DFT results

| crystal | symmetry | system | theory | remark | result |
|---|---|---|---|---|---|
| Ba2IrCuO6 | Fm-3m | - | PET-OMat-S (machine-learned potential) | - | C11 102.0 GPa; C12 113.5 GPa; C44 66.99 GPa |
| Ta3Hf | Fm-3m | - | SevenNet-l3i5 (machine-learned potential) | - | C11 180.4 GPa; C12 158.7 GPa; C44 -1.54 GPa |
| KIBr2 | R-3m | - | PBEsol | - | C11 8.14 GPa; C12 6.72 GPa; C13 8.52 GPa; C33 21.78 GPa; C44 0.17 GPa |
| Cu2InSb | P4/mmm | - | PET-OMAD-S (machine-learned potential) | doubtful: the cell is unstable against strain in DFT | C11 87.49 GPa; C12 104.7 GPa; C13 43.82 GPa; C33 153.8 GPa; C44 -5.19 GPa |
| PbCu6 | R-3m | - | GFN1-xTB (tight binding) | doubtful: it relaxed to a cell whose proportions differ from the given one's by over 8% | C11 93.50 GPa; C12 58.93 GPa; C13 51.80 GPa; C33 69.22 GPa; C44 9.20 GPa |
| NbCu | P4/nmm | - | PBEsol | doubtful: the cell is unstable against strain in DFT | C11 149.4 GPa; C12 219.0 GPa; C13 135.5 GPa; C33 283.2 GPa; C44 59.76 GPa |
| Ag2Au5Mn | I4/mmm | - | PBEsol | - | C11 179.9 GPa; C12 135.8 GPa; C13 137.7 GPa; C33 182.2 GPa; C44 56.30 GPa; ν (Hill average) 0.388 |
| UBi | Pm-3m | - | SevenNet-l3i5 (machine-learned potential) | - | C11 73.75 GPa; C12 76.75 GPa; C44 27.97 GPa |
| paraelectric Ta2Bi2PbO9 | - | - | PBEsol | doubtful: the cell is unstable against strain in DFT | C11 355.7 GPa; C12 75.41 GPa; C13 83.59 GPa; C33 136.0 GPa; C44 -353.8 GPa |
| CrMnP2 | P63/mmc | at the lattice parameters of MnWP2 | r²SCAN | doubtful | C11 -191.9 GPa; C12 -303.8 GPa; C13 -69.40 GPa; C33 102.2 GPa; C44 107.0 GPa |
| SrNa2SiSe4 | I-42m | - | PBEsol | doubtful: the cell is unstable against strain in DFT | C11 55.47 GPa; C12 13.16 GPa; C13 16.89 GPa; C33 52.31 GPa; C44 8.84 GPa |
| Al5Ni4Pt | P4/m | - | EAM (force field) | doubtful: it relaxed to a cell whose proportions differ from the given one's by over 8% | C11 97.73 GPa; C12 58.24 GPa; C13 100.2 GPa; C33 165.3 GPa; C44 52.02 GPa |